Calculated properties

Compound	Case	Theory	Remark	Fermi contact term for ⁶⁹Ga [MHz]	⁶⁹Ga anisotropic hyperfine parameter b (A∥ = a + 2b) [MHz]
gallium nitride	Cd_{Ga}-Cd_{Ga} pair, charge -1, spin 1/2, about Cs symmetry, nucleus: Ga with 4 N at 1.92 to 1.96 Å, 4.59 Å from the atom with the most spin, mean of 2 alike	PBEsol on HSE06 geometries	the isotropic part lacks core polarization	-17.4	0.92
beta-gallium oxide	Si_{Ga}-Be_{Ga} pair, charge +1, spin 1/2, on the Ga site with 4 O at a mean 1.84 Å and the Ga site with 4 O at a mean 1.84 Å, about Cs symmetry, nucleus: Ga with 6 O at 1.92 to 2.08 Å, 4.2 Å from the atom with the most spin, mean of 2 alike	hybrid DFT (HSE06)	the isotropic part lacks core polarization	-3.16	0.22